Task: estimate the DFT-r2SCAN result for Mn6Cu2In [Immm, orthorhombic] (remark: not the ground state; doubtful).
Answer: formation enthalpy 0.54 eV/atom

Task: estimate the MACE-MPA-0 (machine-learned potential) result for MnNi3Co [I4mm].
Answer: formation enthalpy 0.04 eV/atom

Q: What does DFT-PBEsol give for Lu2O3 [Cmcm]?
A: The formation enthalpy is -3.52 eV/atom.
In the lab, Lu2O3 (Ia-3) shows a formation enthalpy of -1878.2 kJ/mol (298.15 K).

Q: What does r²SCAN+SOC give for Ga5P4As [R-3m, rhombohedral] (remark: doubtful: it includes the strain energy of another functional's geometry)?
A: The formation enthalpy is -0.04 eV/atom.

Q: What does DFT-PBEsol give for CuGa2PS2 [I-4m2, tetragonal]?
A: The formation enthalpy is -0.53 eV/atom.

Q: What does rVV10 give for Cu2InSn [Pmmn, orthorhombic] (initial space group Pmmn) (remark: doubtful: it includes the strain energy of another functional's geometry)?
A: The formation enthalpy is 0.04 eV/atom.

Task: estimate the RPA@r²SCAN result for Li3PO4 [I-42m, tetragonal].
Answer: formation enthalpy -2.59 eV/atom
Measurements on Li3PO4 (phase not stated) find a formation enthalpy of -2095.8 kJ/mol (298.15 K).

Q: What does vdW-DF give for Ni2AgCuIn2 [P3m1, trigonal] (remark: doubtful: it includes the strain energy of another functional's geometry)?
A: The formation enthalpy is 0.19 eV/atom.

Task: estimate the DFT-r2SCAN result for Na4K2I5Cl [C2/m, monoclinic].
Answer: formation enthalpy -1.72 eV/atom

Task: estimate the HSE06+D3(BJ) result for Nb2Re2S7Te [Pm, monoclinic].
Answer: formation enthalpy -1.02 eV/atom

Q: What does DFT-PBEsol give for Zr4Ti4Ag3Hg [I4mm]?
A: The formation enthalpy is -0.10 eV/atom.

Q: What does DFT-r2SCAN give for SrIrNiBiSb [P4/nmm, tetragonal]?
A: The formation enthalpy is -0.45 eV/atom.

Q: What does PET-OMAD-S (machine-learned potential) give for NbAlRu [Pmma, orthorhombic]?
A: The formation enthalpy is -0.30 eV/atom.

Task: estimate the MS0 result for CaAu4Sn [F-43m, cubic] (remark: doubtful: it includes the strain energy of another functional's geometry).
Answer: formation enthalpy -0.47 eV/atom

Task: estimate the TM result for GeCl2F2 [Fdd2, orthorhombic] (remark: doubtful: it includes the strain energy of another functional's geometry).
Answer: formation enthalpy -1.69 eV/atom

Q: What does DFT-PBEsol give for Y2Ni2Ga3 [C2/m, monoclinic]?
A: The formation enthalpy is -0.64 eV/atom.

Q: What does DFT-r2SCAN give for Cd3HgSeTe3 [P3m1, trigonal]?
A: The formation enthalpy is -0.51 eV/atom.

Q: What does DFT-PBEsol give for Sn4GeTe5 [I4]?
A: The formation enthalpy is -0.24 eV/atom.

Task: estimate the DFT-PBEsol result for Mg2SiO4 [Cmc21, orthorhombic].
Answer: formation enthalpy -2.77 eV/atom
In the lab, Mg2SiO4 (forsterite, Pnma) shows a formation enthalpy of -2178.5 kJ/mol (298 K).

Task: estimate the optB86b-vdW result for NpRh2Ge2 [I4/mmm, tetragonal] (remark: doubtful: it includes the strain energy of another functional's geometry).
Answer: formation enthalpy -0.47 eV/atom

Q: What does OFR2 give for Ba2Pt2Pd2Sb3 [I-4m2, tetragonal]?
A: The formation enthalpy is -0.80 eV/atom.

Task: estimate the SCAN result for Y3AgCd2 [P-3m1, trigonal] (remark: doubtful: it includes the strain energy of another functional's geometry).
Answer: formation enthalpy -0.47 eV/atom

Task: estimate the SCAN result for Li8Ag [I4/mmm, tetragonal] (remark: doubtful: it includes the strain energy of another functional's geometry).
Answer: formation enthalpy -0.08 eV/atom

Q: What does DFT-r2SCAN give for Ba2RuHgN [P4/mmm, tetragonal]?
A: The formation enthalpy is -0.49 eV/atom.